When the (0001) V₄Mo₃ surface (R3̄m, #166) (film thickness 12.4 Å) is calculated with r2SCAN+SOC, the electron work function is 3.89 eV.
We ran PBEsol on a thin (010)-oriented layer of Co₅Pt₆Cu (~11 Å slab cut parallel to {110} of the tetragonal parent structure, with Fe occupying the outermost Co sites) and found that its N(E) within ~0.2 eV of EF is 1.020 states/eV per atom, its spin polarization near EF is -59.10 % and its maximum local spin moment is 3.221 μB.